DFT results

ordered W0.5Mo0.5O3, freestanding sheet by r²SCAN (remark: doubtful) -> electron affinity 8.74 eV